Computed values

- the gas-phase ligand exchange TiI4 + Al(C2H5)3 → Ti(C2H5)I3 + Al(C2H5)2I: CCSD(T)//ωB97X-D3(BJ) (remark: not checked against measurements) molar reaction enthalpy ΔrH at T = 298 K -18.5 kJ mol⁻¹
- free pair of neutral germanium and lutetium atoms, lowest electronic state found, classical scattering, repulsive part of the potential, vs. center-of-mass energy: scalar-relativistic MP2 (remark: not checked against measurements) transport cross section at 100 eV 4.52 Å²
- gas-phase dissociative electron attachment e⁻ + Hf(SiMe3)(OMe)3 → Hf(SiMe3)(OMe)2⁻ + OCH3: r2SCAN-D4//ωB97X-D3(BJ) (remark: not checked against measurements) reaction threshold energy from thermochemistry at 0 K 4.98 eV
- CCHCH(O)CC adsorbed on Ru(10-15): rev-vdW-DF2 shortest C-Ru distance (adsorbate C, surface Ru) 2.02 Å, shortest O-Ru distance (adsorbate O, surface Ru) 2.08 Å, length of the longest C-C bond within the adsorbed species 1.53 Å, longest C-H bond length in the adsorbate 1.11 Å, d_C–O of the adsorbed species 1.48 Å
- CO adsorbed on Co/Si-terminated CoSi(100) precovered with 8.5 SiCl per nm², 1.17 nm² cell: rev-vdW-DF2 (remark: this method missed its lab check on clean surfaces; the layer rearranges into a higher form than its reference, and a lower one may exist; the search may have missed a lower arrangement of the layer) E_ads (negative if bound) -1.33 eV, adsorption energy difference from the bare surface (positive if weaker) 0.76 eV
- InGaZnO4 in P2/m, Se on O's site, Ga and Zn ordered in rows, charge +1, spin 1/2, on the O site with 2 Ga and 2 Zn at a mean 2.03 Å, about Cs symmetry, nucleus: Se with 2 Ga at 2.33 Å and 2 Zn at 2.35 to 2.51 Å, part of the defect and with the most spin: PBEsol on HSE06 geometries (remark: this charge is never the stable one; the isotropic part lacks core polarization; in a test radical the isotropic part was over 25% off the all-electron value) isotropic ⁷⁷Se hyperfine coupling constant 67.5 MHz, ⁷⁷Se dipolar hyperfine constant T (A∥ = A_iso + 2T) 265 MHz
- diamond cubic Si in Fd-3m, Zn on Si's site next to interstitial Cu, charge +1, spin 1, about C3v symmetry: HSE (remark: the ground state is unsure; probably depends on the cell's size) integrated spin density summed over all Cu sites 0.09 electrons, integrated spin density summed over all Si sites 1.72 electrons, integrated spin density summed over all Zn sites 0.19 electrons
- In-Ga-Zn oxide (amorphous, 1:2:1 metal atomic ratio), O atom (bonded to 1 In, 1 Ga and 2 Zn; 3.44 Å from the defect) at interstitial H (charge +1; as a hydroxyl; nearest metals Ga at 2.4 Å, Ga at 2.4 Å, Ga at 2.7 Å, Ga at 2.8 Å and Ga at 3.2 Å): HSE06 on r2SCAN geometries (remark: such values missed their lab check; a learned potential made the glass; includes a lasting rearrangement of the glass) ¹⁷O quadrupole coupling C_Q (eQV_zz/h) -3.04 MHz